Task: estimate the GGA-PBEsol result for defect chalcopyrite CdAl2S4 (remark: doubtful).
Answer: hole conductivity effective mass (directional harmonic mean) 1.968 mₑ